r2SCAN with spin–orbit coupling gives Ac2O3 (P-3m1) a spin-orbit-induced spin splitting in the valence band of 0.00 meV, an α (VB spin splitting) of 0.00 eV Å, a spin splitting of the conduction band of 0.00 meV and a spin-splitting strength α in the conduction band of 0.00 eV Å.
r2SCAN with spin–orbit coupling gives rhodium(III) fluoride (C2/c, No. 15) a spin-orbit-induced spin splitting in the valence band of 0.00 meV, an α (VB spin splitting) of 0.00 eV Å, a spin splitting of the conduction band of 0.00 meV and a spin-splitting strength α in the conduction band of 0.00 eV Å.
r2SCAN with spin–orbit coupling gives W3MoSe4S4 (P-6m2, No. 187) a spin-orbit-induced spin splitting in the valence band of 430 meV and a spin splitting of the conduction band of 23 meV.
r2SCAN with spin–orbit coupling gives Zr3Br2Cl4 (P3m1, No. 156) a spin-orbit-induced spin splitting in the valence band of 61 meV and a spin splitting of the conduction band of 0.00 meV.
r2SCAN with spin–orbit coupling gives silver metaniobate (R3c, No. 161) a spin-orbit-induced spin splitting in the valence band of 51 meV, a spin splitting of the conduction band of 0.00 meV and a spin-splitting strength α in the conduction band of 0.08 eV Å.
r2SCAN with spin–orbit coupling gives Sc2Br3 (C2/m, No. 12) a spin-orbit-induced spin splitting in the valence band of 0.00 meV, an α (VB spin splitting) of 0.00 eV Å, a spin splitting of the conduction band of 0.00 meV and a spin-splitting strength α in the conduction band of 0.00 eV Å.
r2SCAN with spin–orbit coupling predicts that BaCu2F8 (C2, No. 5) has a spin-orbit-induced spin splitting in the valence band of 8 meV and a spin splitting of the conduction band of 2 meV.
r2SCAN with spin–orbit coupling predicts that plumbous oxide (P63mc, No. 186) has a spin-orbit-induced spin splitting in the valence band of 0.00 meV, a spin splitting of the conduction band of 0.00 meV and a spin-splitting strength α in the conduction band of 0.05 eV Å.
r2SCAN with spin–orbit coupling predicts that Cs2La2TeS3 (P3m1, No. 156) has a spin-orbit-induced spin splitting in the valence band of 0.00 meV and a spin splitting of the conduction band of 0.00 meV.
r2SCAN with spin–orbit coupling predicts that BaPtP2O7 (Pnma, No. 62) has a spin-orbit-induced spin splitting in the valence band of 0.00 meV, an α (VB spin splitting) of 0.00 eV Å, a spin splitting of the conduction band of 0.00 meV and a spin-splitting strength α in the conduction band of 0.00 eV Å.
r2SCAN with spin–orbit coupling gives RhSi3P2 (P1) a spin-orbit-induced spin splitting in the valence band of 14 meV, a spin splitting of the conduction band of 0.00 meV and a spin-splitting strength α in the conduction band of 0.08 eV Å.
r2SCAN with spin–orbit coupling predicts that NaLiPb2Br6 (R3, No. 146) has a spin-orbit-induced spin splitting in the valence band of 36 meV, an α (VB spin splitting) of 0.34 eV Å, a spin splitting of the conduction band of 250 meV and a spin-splitting strength α in the conduction band of 1.1 eV Å.